DFT results

Formula; Space group; Case; Method; E_vac − E_VBM [eV]
trigonal CaAs2O6 (10-10) surface; P-31m; 2 O termination above As, from the bulk band edges; r2SCAN; 9.19
BaTi2O5; C2/m; (100) surface, ending in O over Ba, from the bulk band edges; HSE06; 6.84
monoclinic sodium gallium sulfide Na3GaS3 (100) surface; P2_1/c; S termination above Na, from the bulk band edges; r2SCAN; 5.43
monoclinic copper indium gallium selenide Cu3In2GaSe6 (001) surface; C2; CuInSe2 termination above CuSe, from the bulk band edges; HSE06; 5.62
hexagonal calcium gallium nitride Ca6GaN5 (10-12) surface; P6_3/mcm; Ca termination above N, Ca and CaN, from the bulk band edges; HSE06; 3.24
trigonal GeSi7O16 (01-11) surface; P3_121; 4 O termination above Ge2Si10O16, from the bulk band edges; r2SCAN; 9.42
monoclinic calcium lanthanum molybdenum oxide CaLa2MoO6 (001) surface; P2_1/c; 2 O termination above CaMo, from the bulk band edges; HSE06; 3.75
orthorhombic magnesium mercury sulfide Mg3HgS4 (010) surface; Pmn2_1; MgHgS2 termination above Mg2S2, from the bulk band edges; r2SCAN; 6.71